Within transition-state theory on ωB97M-V//PBE0-D3(BJ), the gas-phase reaction ZnF2 + H2O → ZnF(OH) + HF (remark: not checked against measurements; the saddle lies below the separated products; the reactants first form a complex; the barrier from the reactants' complex may be much higher) is found to have a log10 of the pseudo-first-order rate coefficient (s⁻¹) at 200 °C under 100 Pa of the co-reactant of 4.7, a log10 of the pseudo-first-order rate coefficient (s⁻¹) at 300 °C under 100 Pa of the co-reactant of 4.8 and a log10 of the pseudo-first-order rate coefficient (s⁻¹) at 400 °C under 100 Pa of the co-reactant of 4.6.